Simulation summary

| Compound | Case | Method | Remark | Result |
|---|---|---|---|---|
| surface reaction CH$_3$_ads → CH$_2$_ads + H_ads on single-crystal Mo(321) | - | harmonic transition-state theory on rev-vdW-DF2 | this method missed its lab check on barriers | log10 of the forward rate coefficient in s⁻¹ at 200 °C 6.5; log10 of the forward rate coefficient in s⁻¹ at 300 °C 7.5; log10 of the forward rate coefficient in s⁻¹ at 400 °C 8.3; log10 of the reverse rate constant in s⁻¹ at 300 °C, per site at unit coverages 5.8 |
| the reaction Co(EtCp)* → Co* + (EtCp)* on Si-terminated CoSi2(111) | - | harmonic transition-state theory on optB88-vdW//rev-vdW-DF2 | the same calculation in rev-vdW-DF2 missed its lab check on barriers; no saddle was found on the path | log10 of the forward rate coefficient in s⁻¹ at 200 °C -0.8; log10 of the forward rate coefficient in s⁻¹ at 300 °C 1.8; log10 of the forward rate coefficient in s⁻¹ at 400 °C 3.7; log10 of the reverse rate constant in s⁻¹ at 300 °C, per site at unit coverages 10.9 |
| surface reaction SiH$_2$Cl_ads → SiH$_2$_ads + Cl_ads on single-crystal W(110) | - | harmonic transition-state theory on rev-vdW-DF2 | this method missed its lab check on barriers | log10 of the forward rate coefficient in s⁻¹ at 200 °C 9.6; log10 of the forward rate coefficient in s⁻¹ at 300 °C 10.2; log10 of the forward rate coefficient in s⁻¹ at 400 °C 10.6; log10 of the reverse rate constant in s⁻¹ at 300 °C, per site at unit coverages 2.8 |
| the reaction CH3CCHCCH2* → CH3CCHCCH* + H* on Ni/Si-terminated NiSi(111) | - | harmonic transition-state theory on optB88-vdW//rev-vdW-DF2 | the same calculation in rev-vdW-DF2 missed its lab check on barriers | log10 of the forward rate coefficient in s⁻¹ at 200 °C 4.5; log10 of the forward rate coefficient in s⁻¹ at 300 °C 6.1; log10 of the forward rate coefficient in s⁻¹ at 400 °C 7.3; log10 of the reverse rate constant in s⁻¹ at 300 °C, per site at unit coverages 3.3 |
| PtSi(011) surface reaction cyclo[C(CH$_2$)CCHCHCH]* → cyclo[C(CH)CCHCHCH]* + H* (silicon termination, unit cell with b < a < c) | - | harmonic transition-state theory on optB88-vdW//rev-vdW-DF2 | the same calculation in rev-vdW-DF2 missed its lab check on barriers | log10 of the forward rate coefficient in s⁻¹ at 200 °C 0.3; log10 of the forward rate coefficient in s⁻¹ at 300 °C 2.6; log10 of the forward rate coefficient in s⁻¹ at 400 °C 4.2; log10 of the reverse rate constant in s⁻¹ at 300 °C, per site at unit coverages 0.4 |
| chain-breaking step C6* → CCCC* + C2* on the Al-terminated Al$_3$Ti(110) slab | chain-C6: a chain of bare carbon atoms | harmonic transition-state theory on RPBE//rev-vdW-DF2 | - | log10 of the forward rate coefficient in s⁻¹ at 200 °C 0.1; log10 of the forward rate coefficient in s⁻¹ at 300 °C 2.3; log10 of the forward rate coefficient in s⁻¹ at 400 °C 3.8; log10 of the reverse rate constant in s⁻¹ at 300 °C, per site at unit coverages 6.4 |
| cyclo[CCCH$_2$CHCCHCHCH$_2$]* → cyclo[CCCH$_2$CHCCCHCH$_2$]* + H* on Rh(211) | - | harmonic transition-state theory on rev-vdW-DF2 | this method missed its lab check on barriers | log10 of the forward rate coefficient in s⁻¹ at 200 °C 11.0; log10 of the forward rate coefficient in s⁻¹ at 300 °C 11.3; log10 of the forward rate coefficient in s⁻¹ at 400 °C 11.6; log10 of the reverse rate constant in s⁻¹ at 300 °C, per site at unit coverages 7.6 |
| reaction Ru(acac)2(CO)2* → Ru(acac)(CO)2* + acac* on Ru(10-15) | acac: acetylacetonate | harmonic transition-state theory on rev-vdW-DF2 | this method missed its lab check on barriers; DFT didn't follow the whole path | log10 of the forward rate coefficient in s⁻¹ at 200 °C 12.2; log10 of the forward rate coefficient in s⁻¹ at 300 °C 12.2; log10 of the forward rate coefficient in s⁻¹ at 400 °C 12.3; log10 of the reverse rate constant in s⁻¹ at 300 °C, per site at unit coverages -14.5; log₁₀ of the surface reaction probability per collision from the gas phase at 300 °C 0.0 |
| elementary step CHCHCHCHCH* → CHCHCH* + C$_2$H$_2$* on RhAl(110) with mixed Al/Rh termination | - | harmonic transition-state theory on optB88-vdW//rev-vdW-DF2 | the same calculation in rev-vdW-DF2 missed its lab check on barriers | log10 of the forward rate coefficient in s⁻¹ at 200 °C 3.1; log10 of the forward rate coefficient in s⁻¹ at 300 °C 4.9; log10 of the forward rate coefficient in s⁻¹ at 400 °C 6.2; log10 of the reverse rate constant in s⁻¹ at 300 °C, per site at unit coverages 5.0 |
| surface reaction CCHCH$_2$CCCH$_2$CH$_2$CO_ads → CCHCHCCCH$_2$CH$_2$CO_ads + H_ads on single-crystal Ir(211) | - | harmonic transition-state theory on RPBE//rev-vdW-DF2 | - | log10 of the forward rate coefficient in s⁻¹ at 200 °C 5.0; log10 of the forward rate coefficient in s⁻¹ at 300 °C 6.3; log10 of the forward rate coefficient in s⁻¹ at 400 °C 7.3; log10 of the reverse rate constant in s⁻¹ at 300 °C, per site at unit coverages -0.9 |
| dissociation of adsorbed CH$_3$C(CH)CH$_2$ into adsorbed CH$_3$C(CH)CH and H on the Al/Ni-terminated NiAl(110) surface | - | harmonic transition-state theory on RPBE//rev-vdW-DF2 | - | log10 of the forward rate coefficient in s⁻¹ at 200 °C 7.4; log10 of the forward rate coefficient in s⁻¹ at 300 °C 8.4; log10 of the forward rate coefficient in s⁻¹ at 400 °C 9.2; log10 of the reverse rate constant in s⁻¹ at 300 °C, per site at unit coverages 8.5 |
| the reaction NH* + O* → OH* + N* on Si-terminated MnP-type RhSi(011) (axes b < a < c) | - | harmonic transition-state theory on r²SCAN+rVV10//rev-vdW-DF2 | the same calculation in rev-vdW-DF2 missed its lab check on barriers; a lower minimum lies just before the saddle | log10 k$_{fwd}$ (s⁻¹ per site, unit coverages) at 200 °C 13.0; log10 k$_{fwd}$ (s⁻¹ per site, unit coverages) at 300 °C 13.1; log10 k$_{fwd}$ (s⁻¹ per site, unit coverages) at 400 °C 13.1 |
| CH$_3$I* → CH$_3$* + I* on Si-terminated TiSi(210) (b < c < a) | - | harmonic transition-state theory on rev-vdW-DF2 | this method missed its lab check on barriers | log10 of the forward rate coefficient in s⁻¹ at 200 °C 5.1; log10 of the forward rate coefficient in s⁻¹ at 300 °C 6.3; log10 of the forward rate coefficient in s⁻¹ at 400 °C 7.2; log10 of the reverse rate constant in s⁻¹ at 300 °C, per site at unit coverages -1.0; log₁₀ of the surface reaction probability per collision from the gas phase at 300 °C -1.2 |
| bond scission in SiCl$_4$* yielding SiCl$_3$* + Cl* on TiSi$_2$(111) (Strukturbericht C54, Si-terminated, 8.8 preadsorbed Si* per nm²) | cell cross-section 1.36 nm^2 | harmonic transition-state theory on r²SCAN+rVV10//rev-vdW-DF2 | the same calculation in rev-vdW-DF2 missed its lab check on clean surfaces' barriers; DFT didn't follow the whole path | log10 of the forward rate coefficient in s⁻¹ at 200 °C 4.2; log10 of the forward rate coefficient in s⁻¹ at 300 °C 5.6; log10 of the forward rate coefficient in s⁻¹ at 400 °C 6.6; log10 of the reverse rate constant in s⁻¹ at 300 °C, per site at unit coverages -0.5; log₁₀ of the surface reaction probability per collision from the gas phase at 300 °C -7.2 |
| the reaction CH3CH(CH3)O* → CH3CHCH3* + O* on Al-terminated γ-TiAl(110) | - | harmonic transition-state theory on optB88-vdW//rev-vdW-DF2 | the same calculation in rev-vdW-DF2 missed its lab check on barriers | log10 of the forward rate coefficient in s⁻¹ at 200 °C 5.3; log10 of the forward rate coefficient in s⁻¹ at 300 °C 6.7; log10 of the forward rate coefficient in s⁻¹ at 400 °C 7.8; log10 of the reverse rate constant in s⁻¹ at 300 °C, per site at unit coverages -2.5 |
| reaction dmap* → CH3N(CH2)CH2CH(CH3)O* + H* on Ni-terminated δ-Ni2Si(100) (axes b < a < c) | dmap: 1-dimethylamino-2-propoxide | harmonic transition-state theory on optB88-vdW//rev-vdW-DF2 | the same calculation in rev-vdW-DF2 missed its lab check on barriers | log10 of the forward rate coefficient in s⁻¹ at 200 °C 2.5; log10 of the forward rate coefficient in s⁻¹ at 300 °C 4.3; log10 of the forward rate coefficient in s⁻¹ at 400 °C 5.6; log10 of the reverse rate constant in s⁻¹ at 300 °C, per site at unit coverages 7.4 |